Calculated properties

crystal  symmetry  functional  result
monoclinic CdTa2O6  P2_1/c  DFT (PBE)  formation energy -2.5 eV/atom
BaTe2  I4/mcm  r2SCAN+rVV10  bulk modulus 33 GPa
triclinic Cs2CrMoCl6  P-1  r2SCAN+U  magnetic moment 0.0 μB/atom
Na2PtBe  P63/mmc  r2SCAN+rVV10  density 4.50 g/cm³; energy above competing phases 199 meV/atom; cohesive energy 3.24 eV/atom; states at Fermi level 0.22 per eV per atom